Relaxed structures from a DFT study of a Ge dangling bond (backed by two Ge and one O) near the interface of Al2O3 on Ge(001)

They can include metastable forms and reference structures, such as a clean host or a free molecule. Learned potentials proposed many of the starting structures, and made any amorphous part.

A reaction's end (Al52Ge96H5O90, charge -1), relaxed in r2SCAN:
243
Lattice="11.3521 0 0 0 11.3521 0 0.9681 0.4424 29.8057" pbc="T T T"
O 8.521 8.754 0.078
Ge 5.02 10.578 0.424
Ge 2.062 1.962 0.524
Ge 4.398 4.236 0.481
Ge 7.481 1.429 0.686
Ge 10.596 4.887 0.735
Ge 1.078 6.548 0.811
Ge 7.461 7.452 0.83
Ge 9.879 9.714 0.873
Ge 3.357 0.327 1.896
Ge 5.978 2.943 1.917
Ge 0.3 3.042 1.92
Ge 3.08 5.747 1.957
Ge 5.833 8.807 1.979
Ge 8.85 5.864 2.103
Ge 0.241 8.48 2.073
Ge 8.777 0.073 2.189
Ge 1.756 10.132 3.223
Ge 4.469 7.264 3.337
Ge 10.285 1.564 3.391
Ge 7.34 4.419 3.372
Ge 4.64 1.605 3.504
Ge 1.763 4.314 3.466
Ge 7.338 10.011 3.542
Ge 10.19 7.241 3.625
Ge 0.364 0.145 4.783
Ge 8.802 2.986 4.787
Ge 5.936 5.864 4.786
Ge 3.084 8.693 4.768
Ge 5.985 0.139 4.913
Ge 3.164 2.955 4.91
Ge 0.318 5.756 4.872
Ge 8.773 8.658 4.978
Ge 1.699 7.253 6.243
Ge 4.52 10.063 6.248
Ge 1.735 1.531 6.293
Ge 7.419 1.574 6.28
Ge 4.561 4.438 6.263
Ge 10.219 4.372 6.259
Ge 7.345 7.211 6.311
Ge 10.254 10.117 6.259
Ge 8.842 0.167 7.699
Ge 0.281 2.963 7.678
Ge 5.979 3.001 7.676
Ge 3.13 5.844 7.673
Ge 8.807 5.793 7.682
Ge 0.277 8.654 7.675
Ge 5.934 8.663 7.688
Ge 3.141 11.464 7.701
Ge 4.562 1.558 9.105
Ge 10.24 1.574 9.132
Ge 1.703 4.406 9.094
Ge 7.408 4.386 9.105
Ge 10.209 7.228 9.116
Ge 4.532 7.251 9.106
Ge 1.702 10.06 9.089
Ge 7.387 10.081 9.096
Ge 6.006 0.169 10.543
Ge 3.093 2.945 10.514
Ge 8.808 2.977 10.54
Ge 5.984 5.831 10.469
Ge 11.648 5.82 10.548
Ge 3.092 8.646 10.508
Ge 8.784 8.652 10.535
Ge 11.672 11.496 10.502
Ge 4.549 4.41 11.828
Ge 4.51 10.084 11.875
Ge 10.232 10.115 11.889
Ge 1.683 1.528 12.005
Ge 7.434 1.575 12.012
Ge 10.248 4.354 11.962
Ge 7.353 7.214 11.959
Ge 1.692 7.28 11.987
Ge 5.93 3.054 13.302
Ge 3.143 5.77 13.274
Ge 8.843 5.805 13.341
Ge 5.873 8.671 13.3
Ge 11.601 8.753 13.373
Ge 3.14 11.442 13.392
Ge 8.944 11.519 13.406
Ge 11.571 2.884 13.462
Ge 7.366 10.089 14.599
Ge 4.634 1.521 14.723
Ge 1.7 4.405 14.689
Ge 4.464 7.218 14.738
Ge 10.269 7.233 14.744
Ge 7.456 4.328 14.767
Ge 1.655 10.142 14.91
Ge 10.135 1.624 15.133
Ge 6.439 0.498 15.957
Ge 6.253 6.068 15.967
Ge 8.598 8.562 15.993
Ge 3.066 2.846 16.053
Ge 11.596 5.725 16.159
Ge 2.776 8.347 16.158
Ge 7.94 2.459 16.352
Ge 0.581 0.435 16.549
O 7.418 7.29 16.648
O 1.589 7.065 16.82
O 1.768 1.91 17.065
O 6.378 3.128 17.373
O 3.605 9.168 17.438
O 9.102 9.49 17.366
H 5.942 11.518 17.352
O 3.572 3.557 17.621
O 5.778 5.846 17.703
H 9.008 5.269 17.755
O 8.695 2.269 18.047
H 8.421 4.874 17.983
O 11.715 10.999 18.075
O 6.483 9.177 18.215
Al 5.24 4.219 18.371
Al 0.972 6.744 18.535
Al 6.603 7.357 18.514
Al 1.842 3.14 18.551
Al 4.782 9.184 18.674
O 1.67 5.07 18.838
Al 7.041 2.394 18.966
O 11.416 3.034 18.977
Al 8.343 9.371 18.97
O 5.765 1.27 19.231
O 1.252 8.305 19.187
O 10.755 6.208 19.37
O 8.134 7.575 19.384
Al 11.695 9.767 19.362
Al 9.869 2.21 19.515
O 5.052 7.675 19.553
O 6.611 3.943 19.722
O 4.363 4.765 19.814
O 10.057 9.167 19.831
O 4.452 10.386 19.93
Al 11.217 4.572 20.017
O 7.709 10.651 20.049
O 2.495 2.991 20.214
Al 6.022 11.277 20.215
O 8.102 1.879 20.341
Al 2.707 4.911 20.334
Al 9.786 7.437 20.322
O 10.26 0.688 20.548
O 9.772 3.729 20.666
O 1.355 10.687 20.688
Al 5.621 4.419 21.116
O 2.961 6.558 21.09
Al 3.09 10.465 21.08
Al 4.523 7.485 21.24
O 1.06 4.945 21.304
Al 8.552 11.662 21.336
Al 11.616 0.429 21.641
Al 8.408 3.118 21.586
O 5.656 6.118 21.685
O 11.175 7.392 21.735
O 8.776 6.976 21.817
Al 2.717 2.379 21.861
Al 1.395 6.604 21.921
O 3.438 0.641 22.019
O 3.509 8.98 21.999
O 6.253 11.505 21.996
O 4.57 3.294 22.055
O 6.241 8.507 22.11
O 0.961 1.883 22.321
O 7.268 4.206 22.338
Al 7.072 6.973 22.272
O 8.813 1.669 22.566
O 8.497 10.337 22.675
Al 4.897 0.589 23.061
Al 10.038 7.103 23.053
Al 6.755 9.869 23.101
O 11.264 10.881 23.151
O 2.576 3.238 23.492
O 1.725 6.697 23.588
Al 4.297 3.454 23.799
Al 3.848 9.054 23.752
O 7.388 6.434 23.949
O 5.103 10.368 23.875
Al 0.895 2.685 24.04
Al 9.75 10.245 23.968
Al 7.113 4.577 24.093
O 10.381 5.783 24.232
O 9.993 8.451 24.184
O 4.828 1.823 24.31
Al 8.862 1.828 24.275
O 10.291 2.886 24.431
O 4.436 7.594 24.395
O 5.305 4.763 24.522
O 7.371 2.751 24.58
O 2.581 10.006 24.635
Al 1.042 10.904 24.55
Al 12.131 5.917 24.719
O 7.138 9.115 24.836
O 9.024 11.566 24.999
O 1.313 1.224 25.05
O 0.873 4.231 25.179
Al 9.935 4.395 25.39
Al 4.906 6.331 25.434
Al 7.645 7.463 25.367
O 11.218 10.06 25.587
O 8.156 4.706 25.672
Al 10.718 8.249 25.94
Al 5.17 1.467 26.052
O 12.018 6.97 26.142
O 6.574 11.727 26.184
Al 7.301 3.236 26.333
Al 6.418 9.969 26.269
O 9.044 7.63 26.414
Al 3.243 10.134 26.357
O 3.72 0.569 26.452
O 6.344 6.875 26.468
O 2.764 3.084 26.656
O 3.774 5.868 26.717
Al 8.39 11.674 26.738
Al 2.12 1.429 26.751
O 5.649 2.978 26.821
O 8.499 2.142 26.939
Al 0.913 3.829 26.955
O 10.451 4.047 27.048
O 2.756 8.498 26.962
O 4.877 9.593 26.96
O 1.695 10.962 27.228
Al 2.146 6.822 27.267
O 7.912 9.956 27.327
Al 11.265 10.565 27.436
O 11.937 2.157 27.489
Al 3.47 4.335 27.608
O 9.983 11.736 27.579
O 10.713 8.899 27.659
Al 10.139 2.269 27.77
O 1.779 5.077 27.864
Al 8.981 8.66 27.947
Al 6.399 6.817 28.275
Al 3.885 8.608 28.429
O 6.246 5.182 28.873
O 8.004 7.453 28.902
H 5.546 10.537 28.875
O 2.613 1.355 28.995
O 2.553 7.316 28.971
Al 2.137 11.034 28.996
O 5.252 7.784 29.066
H 10.983 5.058 29.167
O 11.771 10.79 29.304
O 9.623 2.595 29.44
O 3.959 3.77 29.363
O 3.298 9.912 29.454
O 7.323 0.75 29.667

A reaction's end (Al52Ge96H5O90, charge -1), relaxed in HSE06:
243
Lattice="11.3521 0 0 0 11.3521 0 0.9681 0.4424 29.8057" pbc="T T T"
O 8.528 8.742 0.082
Ge 5.017 10.553 0.443
Ge 2.062 1.96 0.525
Ge 4.391 4.232 0.479
Ge 7.47 1.417 0.682
Ge 10.603 4.871 0.743
Ge 1.078 6.542 0.811
Ge 7.468 7.445 0.822
Ge 9.88 9.704 0.865
Ge 3.35 0.309 1.894
Ge 5.971 2.929 1.911
Ge 0.31 3.031 1.933
Ge 3.08 5.736 1.957
Ge 5.844 8.789 1.992
Ge 8.848 5.848 2.098
Ge 0.24 8.469 2.071
Ge 8.78 0.063 2.181
Ge 1.76 10.108 3.218
Ge 4.476 7.242 3.337
Ge 10.294 1.542 3.389
Ge 7.343 4.396 3.364
Ge 4.641 1.586 3.499
Ge 1.771 4.302 3.471
Ge 7.35 9.997 3.543
Ge 10.192 7.22 3.62
Ge 0.37 0.114 4.775
Ge 8.806 2.96 4.778
Ge 5.94 5.835 4.78
Ge 3.088 8.669 4.763
Ge 5.989 0.12 4.91
Ge 3.17 2.933 4.907
Ge 0.321 5.736 4.872
Ge 8.779 8.635 4.975
Ge 1.707 7.227 6.242
Ge 4.527 10.034 6.239
Ge 1.746 1.493 6.279
Ge 7.427 1.549 6.276
Ge 10.226 4.338 6.251
Ge 4.57 4.408 6.26
Ge 7.352 7.179 6.3
Ge 10.263 10.088 6.256
Ge 8.847 0.133 7.694
Ge 0.29 2.917 7.659
Ge 5.982 2.967 7.674
Ge 3.136 5.81 7.668
Ge 8.813 5.758 7.669
Ge 0.283 8.625 7.673
Ge 5.941 8.63 7.674
Ge 3.153 11.432 7.694
Ge 4.575 1.515 9.106
Ge 10.254 1.534 9.125
Ge 1.719 4.343 9.071
Ge 7.418 4.35 9.095
Ge 4.543 7.22 9.095
Ge 10.216 7.187 9.102
Ge 1.713 10.03 9.083
Ge 7.389 10.043 9.084
Ge 3.102 2.894 10.515
Ge 8.812 2.929 10.526
Ge 11.652 5.746 10.504
Ge 5.995 5.797 10.454
Ge 3.108 8.617 10.496
Ge 8.784 8.61 10.517
Ge 6.017 11.474 10.545
Ge 11.691 11.464 10.505
Ge 4.594 4.345 11.809
Ge 10.258 4.303 11.943
Ge 1.714 7.183 11.913
Ge 4.504 10.06 11.887
Ge 10.239 10.063 11.865
Ge 1.707 1.478 12.027
Ge 7.461 1.517 12.008
Ge 7.353 7.18 11.952
Ge 3.184 5.715 13.228
Ge 5.956 2.983 13.299
Ge 8.826 5.733 13.316
Ge 5.869 8.632 13.302
Ge 11.617 8.633 13.265
Ge 3.174 11.416 13.443
Ge 8.976 11.471 13.41
Ge 11.555 2.83 13.458
Ge 1.818 4.269 14.635
Ge 7.347 10.078 14.59
Ge 4.494 7.13 14.741
Ge 10.183 7.255 14.676
Ge 4.622 1.575 14.783
Ge 7.472 4.267 14.771
Ge 1.623 9.976 14.787
Ge 10.193 1.526 15.159
Ge 11.777 5.852 15.834
Ge 6.45 0.514 15.943
Ge 6.279 5.996 16.002
Ge 8.54 8.547 16.009
Ge 2.794 8.291 16.119
Ge 2.939 2.694 16.198
Ge 8.007 2.431 16.366
Ge 0.646 11.549 16.418
O 2.201 1.09 16.57
O 7.451 7.217 16.667
O 1.468 7.074 16.819
H 1.325 3.201 17.047
H 11.066 5.187 17.028
H 5.999 11.466 17.334
O 6.425 3.142 17.381
O 3.592 9.051 17.436
O 9.088 9.451 17.365
O 3.596 3.427 17.722
O 5.781 5.816 17.727
O 11.685 10.909 18.001
O 8.754 2.347 18.062
O 6.473 9.143 18.193
Al 5.238 4.173 18.405
Al 6.592 7.335 18.539
Al 1.836 3.413 18.603
Al 0.977 6.798 18.595
Al 4.773 9.167 18.665
O 1.786 5.238 18.864
Al 7.072 2.402 18.954
Al 8.335 9.36 18.967
O 11.42 3.15 19.123
O 5.81 1.262 19.206
O 1.27 8.337 19.24
O 10.744 6.224 19.36
O 8.127 7.573 19.4
Al 11.689 9.79 19.353
Al 9.883 2.269 19.565
O 5.062 7.687 19.582
O 6.604 3.911 19.763
O 4.387 4.813 19.837
O 10.052 9.177 19.822
O 4.45 10.394 19.899
O 7.71 10.642 20.047
Al 11.143 4.63 20.153
Al 6.027 11.278 20.197
O 8.125 1.877 20.33
O 2.478 3.13 20.27
Al 9.777 7.464 20.332
Al 2.744 5.005 20.398
O 10.276 0.723 20.566
O 9.708 3.781 20.746
O 1.357 10.721 20.678
Al 5.62 4.442 21.138
Al 3.096 10.503 21.061
O 2.995 6.614 21.184
O 1.05 5.05 21.33
Al 4.565 7.537 21.285
Al 8.563 11.666 21.324
Al 11.635 0.456 21.648
Al 8.335 3.115 21.596
O 5.67 6.14 21.702
O 11.155 7.436 21.73
O 8.776 6.995 21.831
Al 2.724 2.434 21.869
Al 1.396 6.696 21.946
O 3.443 0.683 21.994
O 3.52 9.04 22.008
O 6.236 11.497 21.982
O 4.559 3.322 22.073
O 6.228 8.513 22.125
O 0.972 1.91 22.333
Al 7.078 6.985 22.291
O 7.227 4.217 22.359
O 8.763 1.673 22.568
O 8.493 10.347 22.67
Al 4.889 0.606 23.048
Al 10.04 7.126 23.062
Al 6.747 9.89 23.096
O 11.271 10.904 23.155
O 2.575 3.267 23.511
O 1.658 6.79 23.62
Al 4.296 3.467 23.814
Al 3.847 9.087 23.762
O 5.105 10.396 23.882
Al 0.897 2.701 24.047
O 7.384 6.447 23.962
Al 9.751 10.264 23.958
Al 7.097 4.594 24.109
O 10.364 5.801 24.239
O 9.989 8.474 24.188
O 4.823 1.831 24.306
Al 8.855 1.843 24.273
O 10.286 2.898 24.421
O 4.417 7.614 24.396
O 5.292 4.782 24.54
O 7.365 2.766 24.574
O 2.582 10.036 24.645
Al 1.04 10.925 24.562
Al 12.105 5.945 24.733
O 7.126 9.127 24.831
O 9.025 11.577 24.987
O 1.309 1.245 25.057
O 0.858 4.255 25.178
Al 9.925 4.4 25.384
Al 4.888 6.355 25.44
Al 7.63 7.481 25.373
O 11.218 10.074 25.587
O 8.148 4.71 25.675
Al 10.704 8.269 25.94
Al 5.17 1.472 26.046
O 11.998 6.988 26.161
O 6.574 11.736 26.174
Al 7.299 3.235 26.323
Al 6.407 9.983 26.26
O 9.031 7.646 26.411
Al 3.237 10.158 26.365
O 3.712 0.593 26.462
O 6.328 6.894 26.471
O 2.745 3.108 26.67
O 3.756 5.887 26.723
Al 8.39 11.679 26.72
Al 2.111 1.45 26.759
O 5.658 2.971 26.817
O 8.504 2.144 26.913
Al 0.897 3.845 26.953
O 10.438 4.054 27.042
O 2.748 8.518 26.968
O 4.868 9.614 26.954
O 1.685 10.982 27.225
Al 2.131 6.846 27.272
O 7.902 9.969 27.317
Al 11.256 10.578 27.43
O 11.924 2.174 27.488
Al 3.435 4.364 27.621
O 9.976 11.745 27.572
O 10.69 8.919 27.65
Al 10.128 2.276 27.762
O 1.756 5.099 27.864
Al 8.964 8.673 27.938
Al 6.382 6.832 28.278
Al 3.87 8.623 28.43
O 6.235 5.203 28.887
O 7.987 7.47 28.901
H 5.552 10.494 28.898
O 2.585 1.366 29.004
O 2.537 7.331 28.974
Al 2.125 11.045 28.989
O 5.234 7.796 29.062
H 10.988 5.026 29.179
O 11.764 10.784 29.298
O 9.591 2.59 29.425
O 3.946 3.776 29.369
O 3.288 9.93 29.448
O 7.304 0.734 29.697

A reaction's end (Al52Ge96H5O90, charge -1), relaxed in HSE06:
243
Lattice="11.3521 0 0 0 11.3521 0 0.9681 0.4424 29.8057" pbc="T T T"
O 8.531 8.749 0.08
Ge 2.056 1.964 0.534
Ge 4.386 4.24 0.488
Ge 5.009 10.568 0.451
Ge 7.467 1.431 0.683
Ge 10.6 4.889 0.752
Ge 1.077 6.558 0.814
Ge 7.467 7.459 0.822
Ge 9.878 9.716 0.865
Ge 3.347 0.326 1.908
Ge 5.971 2.946 1.921
Ge 0.308 3.048 1.94
Ge 3.077 5.753 1.963
Ge 5.843 8.805 1.995
Ge 8.845 5.869 2.107
Ge 0.239 8.488 2.077
Ge 8.78 0.081 2.182
Ge 1.753 10.134 3.232
Ge 4.471 7.265 3.345
Ge 10.287 1.566 3.397
Ge 7.336 4.421 3.375
Ge 4.636 1.608 3.51
Ge 1.765 4.324 3.479
Ge 7.345 10.019 3.548
Ge 10.188 7.245 3.628
Ge 0.363 0.146 4.79
Ge 8.801 2.988 4.789
Ge 5.935 5.865 4.793
Ge 3.085 8.696 4.773
Ge 5.986 0.144 4.918
Ge 3.166 2.96 4.919
Ge 0.316 5.763 4.879
Ge 8.775 8.664 4.984
Ge 1.7 7.257 6.25
Ge 1.734 1.534 6.299
Ge 7.419 1.578 6.285
Ge 4.563 4.441 6.272
Ge 10.216 4.375 6.263
Ge 7.345 7.215 6.315
Ge 4.521 10.066 6.252
Ge 10.256 10.119 6.268
Ge 3.143 0.115 7.706
Ge 8.841 0.169 7.705
Ge 0.28 2.968 7.684
Ge 5.979 3.003 7.684
Ge 3.129 5.847 7.68
Ge 8.806 5.796 7.687
Ge 0.277 8.657 7.684
Ge 5.934 8.667 7.694
Ge 4.562 1.56 9.113
Ge 10.239 1.578 9.137
Ge 1.702 4.409 9.101
Ge 7.408 4.389 9.112
Ge 10.209 7.229 9.123
Ge 4.531 7.255 9.112
Ge 1.704 10.063 9.095
Ge 7.387 10.083 9.103
Ge 3.091 2.947 10.521
Ge 8.807 2.98 10.547
Ge 5.984 5.835 10.474
Ge 3.091 8.648 10.516
Ge 8.784 8.653 10.542
Ge 11.674 11.5 10.506
Ge 6.008 0.172 10.55
Ge 11.648 5.822 10.557
Ge 4.549 4.412 11.832
Ge 4.511 10.086 11.881
Ge 10.235 10.117 11.893
Ge 1.683 1.531 12.012
Ge 7.435 1.576 12.022
Ge 10.249 4.354 11.97
Ge 7.353 7.214 11.967
Ge 1.69 7.282 11.998
Ge 5.93 3.058 13.309
Ge 3.143 5.769 13.28
Ge 8.843 5.804 13.348
Ge 5.873 8.67 13.306
Ge 11.602 8.76 13.382
Ge 3.142 11.445 13.396
Ge 8.949 11.522 13.41
Ge 11.569 2.882 13.469
Ge 7.368 10.092 14.598
Ge 4.63 1.528 14.727
Ge 1.698 4.405 14.695
Ge 4.465 7.216 14.744
Ge 10.263 7.241 14.748
Ge 7.454 4.33 14.777
Ge 1.665 10.143 14.917
Ge 10.137 1.619 15.141
Ge 6.442 0.507 15.952
Ge 6.253 6.07 15.981
Ge 8.589 8.563 16.003
Ge 3.058 2.843 16.065
Ge 11.604 5.742 16.162
Ge 2.784 8.346 16.169
Ge 7.943 2.464 16.357
Ge 0.59 0.432 16.552
O 7.405 7.3 16.651
O 1.6 7.073 16.819
O 1.764 1.907 17.067
H 5.951 11.51 17.344
O 6.377 3.13 17.378
O 3.622 9.162 17.439
O 9.092 9.486 17.372
O 3.568 3.549 17.627
H 9.062 5.266 17.716
O 5.787 5.842 17.713
H 8.456 4.88 17.914
O 8.696 2.28 18.043
O 11.717 10.985 18.066
O 6.486 9.177 18.235
Al 5.244 4.214 18.38
Al 0.965 6.738 18.532
Al 6.606 7.36 18.523
Al 1.842 3.141 18.558
Al 4.785 9.182 18.683
O 1.669 5.068 18.836
Al 7.041 2.384 18.961
O 11.416 3.034 18.981
Al 8.349 9.363 18.978
O 5.786 1.241 19.216
O 1.241 8.297 19.18
O 10.752 6.201 19.372
O 8.138 7.571 19.388
Al 11.695 9.761 19.357
Al 9.867 2.214 19.519
O 5.054 7.673 19.557
O 6.599 3.922 19.731
O 4.362 4.764 19.817
O 10.061 9.159 19.832
O 4.456 10.381 19.936
Al 11.216 4.568 20.015
O 7.722 10.643 20.059
O 2.494 2.993 20.219
Al 6.035 11.262 20.214
O 8.11 1.873 20.333
Al 2.704 4.91 20.331
Al 9.79 7.432 20.326
O 10.269 0.692 20.553
O 9.769 3.726 20.662
O 1.36 10.68 20.687
Al 5.615 4.417 21.119
O 2.956 6.555 21.09
Al 3.095 10.461 21.084
Al 4.52 7.479 21.241
O 1.061 4.941 21.296
Al 8.563 11.661 21.334
Al 11.626 0.425 21.64
Al 8.4 3.117 21.576
O 5.654 6.117 21.684
O 11.169 7.378 21.735
O 8.774 6.978 21.822
Al 2.721 2.378 21.864
Al 1.389 6.594 21.918
O 3.442 0.639 22.017
O 3.513 8.976 22.004
O 6.25 11.491 21.995
O 4.566 3.294 22.056
O 6.241 8.5 22.116
O 0.971 1.876 22.324
O 7.266 4.209 22.329
Al 7.07 6.969 22.274
O 8.809 1.672 22.557
O 8.499 10.338 22.674
Al 4.897 0.58 23.058
Al 10.037 7.099 23.054
Al 6.757 9.866 23.095
O 11.275 10.878 23.15
O 2.58 3.23 23.495
O 1.711 6.685 23.582
Al 4.301 3.444 23.799
Al 3.856 9.049 23.756
O 7.382 6.429 23.949
O 5.107 10.363 23.875
Al 0.899 2.679 24.038
Al 9.758 10.242 23.956
Al 7.109 4.574 24.085
O 10.377 5.782 24.235
O 9.998 8.451 24.179
O 4.829 1.813 24.305
Al 8.867 1.827 24.265
O 10.297 2.883 24.418
O 4.426 7.587 24.406
O 5.301 4.757 24.523
O 7.373 2.748 24.554
O 2.588 10.009 24.636
Al 1.047 10.902 24.553
Al 12.123 5.916 24.72
O 7.133 9.108 24.831
O 1.315 1.223 25.049
O 9.034 11.561 24.981
O 0.868 4.229 25.175
Al 9.934 4.384 25.379
Al 4.898 6.323 25.44
Al 7.633 7.458 25.365
O 11.223 10.056 25.582
O 8.156 4.693 25.656
Al 10.71 8.249 25.931
Al 5.175 1.457 26.045
O 12.017 6.978 26.135
O 6.579 11.719 26.165
Al 7.306 3.218 26.303
Al 6.413 9.966 26.257
O 9.036 7.628 26.404
Al 3.243 10.142 26.358
O 3.716 0.579 26.457
O 6.337 6.869 26.471
Al 2.112 1.434 26.747
O 2.75 3.091 26.677
O 3.764 5.867 26.725
Al 8.396 11.663 26.709
O 5.671 2.955 26.81
O 8.513 2.129 26.893
Al 0.9 3.829 26.95
O 10.443 4.042 27.038
O 2.754 8.506 26.966
O 4.874 9.604 26.953
O 1.69 10.969 27.222
Al 2.138 6.834 27.266
O 7.908 9.955 27.312
Al 11.26 10.562 27.426
O 11.926 2.158 27.48
Al 3.432 4.353 27.627
O 10.697 8.9 27.645
O 9.978 11.73 27.568
Al 10.13 2.262 27.755
O 1.754 5.09 27.859
Al 8.969 8.659 27.93
Al 6.387 6.823 28.278
Al 3.875 8.615 28.428
O 6.237 5.198 28.895
O 7.993 7.467 28.903
H 5.541 10.512 28.905
O 2.583 1.36 29.019
O 2.542 7.32 28.972
Al 2.128 11.039 28.988
O 5.241 7.791 29.06
H 10.989 5.043 29.186
O 11.766 10.777 29.293
O 9.585 2.587 29.413
O 3.943 3.777 29.376
O 3.289 9.92 29.447
O 7.295 0.75 29.705
